Calculated properties

HSE06 on r2SCAN geometries run on amorphous InGaZnO4 cooled from the melt at 270 K/ps, O atom (bonded to 2 Ga and 1 Zn at 1.87 to 2.00 Å), non-defective cell, melt-quench realization 3 (remark: such values missed their lab check; a learned potential made the glass) finished: quadrupole coupling C_Q of ¹⁷O = 5.67 MHz